| Formula | Case | Method | Remark | Result |
|---|---|---|---|---|
| a-SiO$_{2}$ with a surface OH coverage of 4.1 per nm² | dicarbonyl(cyclopentadienyl)(ethyl)ruthenium adsorbed on a full inhibitor layer of acetic acid (bound by AcOH + OH* → C2H3O2* + H2O; 3.4 per nm²), less one molecule per cell,, 1.45 nm² cell, gas at 10 Pa | transition-state theory on optB88-vdW//r2SCAN+rVV10 | not checked against measurements; one patch of a glass that a learned potential made; the slab has a lower form; with estimated vibrations | log10 of the equilibrium site occupancy (fraction of sites) by the intact molecule at 250 °C, neglecting reactions -6.1 |
| OH-covered wurtzite CoO(0001) (5.7 bridging OH/nm²) as a model for the native oxide on Co | reaction Hf(NO3)4 → Hf(NO3)3* + NO3*, 1.40 nm² cell | HSE06-D3(BJ)//r2SCAN+rVV10 | r2SCAN+rVV10 missed its lab check on barriers; a lower path may exist; includes a rearrangement of the surface; the adsorbed molecule has a nearly broken bond | activation barrier from the adsorbed state 0.91 eV |
| bare W(110) | reaction MoO2Cl2 → MoO2Cl* + Cl* at a full inhibitor layer of butanethiol (bound by BuSH → C4H9S* + ½ H2; 6.1 per nm²), 1.48 nm² cell, gas at 10 Pa | transition-state theory on r2SCAN+rVV10 | not checked against measurements; from a constrained structure, not a true saddle; the adsorbed precursor is ionized, so this holds only at about one per cell; the inhibitors move aside, over an unknown barrier; the top may be a constrained point on the way into the layer; with estimated vibrations | log10 of the attempt frequency for reaction from the adsorbed state in s⁻¹ at 400 °C 12.2; base-10 logarithm of the unimolecular rate constant from the adsorbed state in s⁻¹ at 400 °C -5.6 |
| amorphous HfO2 with 6.7 OH per nm² | reaction HfCl4 → HfCl3* + Cl* at a full inhibitor layer of HCOOH (bound by HCOOH + OH* → CHO2* + H2O; 6.7 per nm²), 1.19 nm² cell, gas at 10 Pa | transition-state theory on ωB97M-V//r2SCAN+rVV10 | not checked against measurements; from a constrained structure, not a true saddle; one patch of a glass that a learned potential made; other bonds change too; with estimated vibrations | base-10 logarithm of the unimolecular rate constant from the adsorbed state in s⁻¹ at 250 °C -2.4 |
| clean TiSi$_{2}$(001) with the C54 structure | reaction C4H9S* + H2O → BuSH + OH* at a full inhibitor layer of butanethiol (bound by BuSH → C4H9S* + H*; 5.1 per nm²), 1.57 nm² cell | r2SCAN+rVV10 | the slab has a lower form | Bader net atomic charge of the reacting Ti at the saddle point 1.35 e; Bader net atomic charge of the reacting Si at the saddle point 0.90 e; Bader net atomic charge of the reacting S at the saddle point -0.56 e; Bader net atomic charge of the reacting O at the saddle point -1.34 e; Bader net atomic charge of the reacting H at the saddle point 0.51 e |
| clean distorted cubic-phase TaN(100) | reaction aniline → C6H6N* + H* (by C-H scission, on the surface's metal atoms), 1.54 nm² cell | rev-vdW-DF2//r2SCAN+rVV10 | not checked against measurements; a structure isn't fully relaxed; its electronic state is in doubt; the ideal slab's distortion is peculiar to this cell | reaction energy from the separated reactants to the adsorbed products, with the surface annealed -2.14 eV |
| amorphous Si3N4 with 4.3 NH2 and 4.3 NH per nm² | reaction N-H* + CCTBA → N-Co2(CO)6(C6H10·H)* (with further changes of bonds; CCTBA = dicobalt hexacarbonyl tert-butylacetylene), 1.16 nm² cell | rev-vdW-DF2//r2SCAN+rVV10 | not checked against measurements; its edge-sharing tetrahedra may be unusually reactive; one patch of a glass that a learned potential made; other bonds change too; the slab has a lower form | ΔE$_{r}$ for forming the adsorbed products from the non-interacting reactants -0.10 eV |
| amorphous MoO$_{3}$ with 4.1 OH/nm² (model of the native oxide on Mo) | reaction Ru(tmm)(CO)3 → Ru(tmm)(CO)2* + CO (Ru(tmm)(CO)3 = tricarbonyl(trimethylenemethane)ruthenium) at a full inhibitor layer of (dimethylamino)trimethylsilane (bound by SiMe3(NMe2) + H* → SiC3H9* + C2H7N; 2.7 per nm²), 1.46 nm² cell, gas at 10 Pa | transition-state theory on HSE06-D3(BJ)//r2SCAN+rVV10 | not checked against measurements; one patch of a glass that a learned potential made; with estimated vibrations | log10(net TOF / s⁻¹) at 250 °C, without competing reactions -14.7; log10(net TOF / s⁻¹) at 350 °C, without competing reactions -12.3 |
| a-TiO$_{2}$ with a surface OH coverage of 4.1 per nm² | TiCl4 adsorbed on a full inhibitor layer of acetylacetone (enol) (bound by Hacac + OH* → C5H7O2* + H2O; 2.0 per nm²), 1.46 nm² cell | HSE06-D3(BJ)//r2SCAN+rVV10 | not checked against measurements; one patch of a glass that a learned potential made | adsorption energy for molecular (undissociated) adsorption, negative if favorable -1.44 eV |
| (NH$_{2}$ + H)/Si(100)-(2×1) (1 NH$_{2}$ and 1 H per dimer, all NH$_{2}$ on the same side of the row) | HfCl4 adsorbed, 1.18 nm² cell, gas at 10 Pa | transition-state theory on rev-vdW-DF2//r2SCAN+rVV10 | not checked against measurements | log10 of the equilibrium site occupancy (fraction of sites) by the intact molecule at 250 °C, neglecting reactions -0.4 |
| clean copper (111) surface | reaction SiH(NMe2)3 → Si(NMe2)3* + H* (SiH(NMe2)3 = tris(dimethylamino)silane) at a full inhibitor layer of butanethiol (bound by BuSH → C4H9S* + ½ H2; 6.1 per nm²), less one molecule per cell,, 1.48 nm² cell | rev-vdW-DF2//r2SCAN+rVV10 | not checked against measurements; a surface atom is drawn up, over an unknown barrier; from a constrained structure, not a true saddle | saddle-point energy relative to the isolated reactants 2.95 eV; activation barrier from the adsorbed state 3.38 eV; transition-state destabilization by the inhibitor (positive if raised), inhibited minus uninhibited surface at their respective best sites 3.50 eV |
| TiN (100), bare | reaction MoCl5 → MoCl4* + Cl* at a full inhibitor layer of pentanenitrile (bound by BuCN → C5H8N* + ½ H2; 2.8 per nm²), less one molecule per cell,, 1.78 nm² cell, gas at 10 Pa | transition-state theory on optB88-vdW//r2SCAN+rVV10 | not checked against measurements; an unconfirmed saddle; its electronic state is in doubt; the product can fall back, so it assumes a further step that takes 1 s; with estimated vibrations | log10(net TOF / s⁻¹) at 250 °C, without competing reactions 1.8; log10(net TOF / s⁻¹) at 400 °C, without competing reactions 1.5; log10(net TOF / s⁻¹) at 550 °C, without competing reactions 1.3 |
| bare NiSi(010), in the setting Pnma, whose b is the shortest axis versus amorphous SiO2 with 4.1 OH per nm² | initial uptake of tetrakis(ethylmethylamido)hafnium with no inhibitor, precursor at 10 Pa | transition-state theory on optB88-vdW//r2SCAN+rVV10 (no better than guessing on published processes) | r2SCAN+rVV10 missed its lab check on sticking probabilities; first steps on ideal surfaces, not a film's selectivity; one patch of a glass that a learned potential made; the limits are for a further step that takes 1 s or no time; the slab has a lower form; this approach missed its lab check on selectivity; uptake on NiSi(010) may be too high; uptake on SiO2 may be too high | log₁₀ of uptake rate on NiSi(010) over SiO$_{2}$ (lower limit, 350 °C) -1.4; log10(r_NiSi(010)/r_SiO$_{2}$) upper bound (350 °C) 0.0 |
| amorphous WO3 with 4.1 OH per nm² (a model of tungsten's native oxide), carrying the product of Mo(C6H6)2 → Mo(C6H6)* + C6H6 | reaction Mo(C6H6)* + H2 → MoH(C6H6)* + H* (with that H on an atom that held the fragment), 1.46 nm² cell, gas at 10 Pa | transition-state theory on rev-vdW-DF2//r2SCAN+rVV10 | not checked against measurements; a higher saddle may lie on the way; a lower path may exist; a spin crossing wasn't calculated; its electronic state is in doubt; one patch of a glass that a learned potential made; the precursor's own reaction is doubtful; the product can fall back, so it assumes a further step that takes 1 s; with estimated vibrations | log10(net TOF / s⁻¹) at 150 °C, without competing reactions -12.3; log10(net TOF / s⁻¹) at 250 °C, without competing reactions -11.7; log10(net TOF / s⁻¹) at 350 °C, without competing reactions -11.3; log10(net TOF / s⁻¹) at 450 °C, without competing reactions -11.0 |
| Mo(110), with half a layer of O in threefold hollows (2×1) | reaction HfCl4 → HfCl3* + Cl* at a full inhibitor layer of (dimethylamino)trimethylsilane (bound by SiMe3(NMe2) → SiC3H9* + C2H6N*; 1.1 per nm²), 1.82 nm² cell, gas at 10 Pa | transition-state theory on optB88-vdW//r2SCAN+rVV10 | not checked against measurements; the product can fall back, so it assumes a further step that takes 1 s; with estimated vibrations | log10(net TOF / s⁻¹) at 150 °C, without competing reactions 0.2; log10(net TOF / s⁻¹) at 250 °C, without competing reactions -2.4; log10(net TOF / s⁻¹) at 350 °C, without competing reactions -4.2 |
| clean ruthenium (0001) surface | reaction [C6H5S]* + Hf(NMe2)4 → NMe2* + [C6H5S]Hf(NMe2)3* (Hf(NMe2)4 = tetrakis(dimethylamido)hafnium) at a full inhibitor layer of benzenethiol (bound by PhSH → C6H5S* + ½ H2; 1.9 per nm²), 1.57 nm² cell, gas at 10 Pa | transition-state theory on rev-vdW-DF2//r2SCAN+rVV10 | not checked against measurements; from a constrained structure, not a true saddle; with estimated vibrations | base-10 logarithm of the unimolecular rate constant from the adsorbed state in s⁻¹ at 250 °C -4.9 |